Calculated properties

r2SCAN ΔSCF run on monoclinic HfO2(010) sandwiched between TiN(001) electrodes with an excess of 7.5 O atoms/nm², Ti atom (bonded to 5 N at 2.02 to 2.17 Å and 1 O at 2.15 Å; bonded to the added O; 4.4 Å into the electrode from the electrode's other outer plane) at O on N's site (4.4 Å into the electrode from the electrode's outer plane) in a stack (remark: atoms' shifts narrowly missed their lab check; one small model of the interface) finished: core-level Ti 2p binding-energy shift (relative to the same atom without the defect) = 0.06 eV
HSE06 ΔSCF on r2SCAN geometries run on rutile titania, scandium substitutional on titanium, charge -1, atom: Ti with 6 O at 1.90 to 2.00 Å, 3.0 Å from the defect (remark: such values missed their lab check, which had only other elements) finished: core-level Ti 2p binding-energy shift (relative to the perfect crystal) = -0.16 eV